compound, system, functional, remark, result
uncovered (0001) face of ruthenium, "C atom (in C6H6N; bonded to H and 2 C, and to Ru of the surface; C-C 1.43 to 1.44 Å, C-surface Ru 2.17 Å; one of 3 alike) of the adsorbed product of the step aniline → NHPh* + H* (aniline dissociates at a bond to H), adsorbed at a surface density of 0.99 × 10¹⁴ per cm²", PBEsol ΔSCF on r2SCAN+rVV10 geometries, "its lab check passed, but had no case like this; the product may have lower forms", "core-level C 1s binding energy (from the Fermi level, calibrated to one measured line) 284.28 eV"
"OH-terminated m-HfO2(-111) (terminal OH: 2.3 nm⁻², bridging OH: 2.3 nm⁻²)", "C atom (bonded to O and 2 C, and to O of the surface) of intact adsorbed acetone, adsorbed at a surface density of 0.76 × 10¹⁴ per cm²", PBEsol ΔSCF on r2SCAN+rVV10 geometries, "its lab check passed, but had no case like this; a bond of the surface opens", "core-level C 1s binding energy (from the vacuum level of the adsorbate-free surface, calibrated to one measured line) 293.15 eV"
(101)-oriented α-cristobalite SiO2 with a single-silanol surface concentration of 4.9 × 10¹⁴ cm⁻², "C atom (in C5H13OSi; bonded to 3 H and C; one of 2 alike) of the adsorbed product of the step O-SiMe2(NMe2)* + iPrOH → O-SiMe2(OiPr)* + HNMe2 (earlier: SiMe2(NMe2)2 binds at O-H and loses NMe2 as HNMe2), adsorbed at a surface density of 0.61 × 10¹⁴ per cm²", HSE06 ΔSCF on r2SCAN+rVV10 geometries, "its lab check passed, but had no case like this; the product may have lower forms", "core-level C 1s binding energy (from the vacuum level of the adsorbate-free surface, calibrated to one measured line) 290.54 eV"
bare monoclinic ZrO2(-111), "C atom (bonded to 2 H, N and C, and to Zr of the surface) of intact adsorbed Hf(NEtMe)4, coverage 0.75 per nm²", r2SCAN ΔSCF on r2SCAN+rVV10 geometries, "its lab check passed, but had no case like this", "core-level C 1s binding energy (from the vacuum level of the adsorbate-free surface, calibrated to one measured line) 290.72 eV"
β-Si3N4(0001) with 6.0 NH2 and 6.0 NH per nm², "C atom (in C3H9HfO3; bonded to 3 H and O; one of 3 alike) of the adsorbed product of the step N-H* + Hf(OMe)4 → N-Hf(OMe)3* + MeOH, coverage 0.67 per nm²", HSE06 ΔSCF on r2SCAN+rVV10 geometries, "its lab check passed, but had no case like this; the product may have lower forms", "core-level C 1s binding energy (from the vacuum level of the adsorbate-free surface, calibrated to one measured line) 289.99 eV"
a-Al2O3 functionalized with OH at 7.2 groups/nm², "C atom (bonded to 3 H and O) of intact adsorbed MeOH, adsorbed at a surface density of 0.90 × 10¹⁴ per cm²", HSE06 ΔSCF on r2SCAN+rVV10 geometries, "one small patch, and a learned potential made the glass; the surface is metastable, as it has a lower form", "core-level C 1s binding energy (from the vacuum level of the adsorbate-free surface, calibrated to one measured line) 292.61 eV"
"bare Si(100), with buckled dimers (p(2×2))", "C atom (bonded to 3 H and N; one of 6 alike) of intact adsorbed ZrCp(NMe2)3, coverage 0.85 per nm²", HSE06 ΔSCF on r2SCAN+rVV10 geometries, "its lab check passed, but had no case like this; partly dissociated, with a bond stretched by over 18%", "core-level C 1s binding energy (from the vacuum level of the adsorbate-free surface, calibrated to one measured line) 291.26 eV"
uncovered (111) face of iridium, "C atom (bonded to H and 2 C, and to Ir of the surface; C-C 1.43 to 1.48 Å, C-surface Ir 2.28 Å) of intact adsorbed CpH, adsorbed at a surface density of 0.98 × 10¹⁴ per cm²", PBEsol ΔSCF on r2SCAN+rVV10 geometries, "its lab check passed, but had no case like this", "core-level C 1s binding energy (from the Fermi level, calibrated to one measured line) 284.27 eV"
bare W(110), "C atom (in CO; bonded to O, and to 4 W of the surface) of reacted CO2 (split into CO (on W) and O (on W)), coverage 0.88 per nm²", PBEsol ΔSCF on r2SCAN+rVV10 geometries, "its lab check passed, but had no case like this; other products may be lower", "core-level C 1s binding energy (from the Fermi level, calibrated to one measured line) 284.92 eV"
"p(2×1)-O/Mo(110) (0.5 ML, threefold hollow)", "C atom (in C6H16NSi; bonded to 3 H and C; one of 4 alike) of reacted SiH3(NiPr2) (split into C6H16NSi (on O) and H (on Mo)), adsorbed at a surface density of 0.89 × 10¹⁴ per cm²", RPBE ΔSCF on r2SCAN+rVV10 geometries, "its lab check passed, but had no case like this; other products may be lower; the hole is probably overscreened in this small cell", "core-level C 1s binding energy (from the Fermi level, calibrated to one measured line) 285.37 eV"
adsorbate-free (111) surface of CoSi2 with Si/Co/Si as its top three atomic layers, "C atom (in C2H5; bonded to 3 H and C) of reacted GaEt3 (split into C4H10Ga (on Co and Si) and C2H5 (on Si)), adsorbed at a surface density of 0.91 × 10¹⁴ per cm²", RPBE ΔSCF on r2SCAN+rVV10 geometries, "its lab check passed, but had no case like this; other products may be lower", "core-level C 1s binding energy (from the Fermi level, calibrated to one measured line) 283.97 eV"
"clean NiSi(010) (Pnma setting, b the shortest axis)", "C atom (bonded to H and 2 C) of intact adsorbed benzene, adsorbed at a surface density of 0.89 × 10¹⁴ per cm²", RPBE ΔSCF on r2SCAN+rVV10 geometries, "its lab check passed, but had no case like this; the thin slab distorts; the surface is metastable, as it has a lower form", "core-level C 1s binding energy (from the Fermi level, calibrated to one measured line) 284.03 eV"